rhombohedral germylsodium in R3m
functional: DFT-LDA
atomic volume: 13.8 A^3/atom

trigonal Li2NaSb2Y in P-3m1
functional: DFT (PBEsol)
atomic volume: 22.1 A^3/atom

ZnThN2 in Pmmn
functional: DFT (r2SCAN)
atomic volume: 15.5 A^3/atom

Sr4O2IBr3 in Cm
functional: DFT (r2SCAN)
atomic volume: 28.7 A^3/atom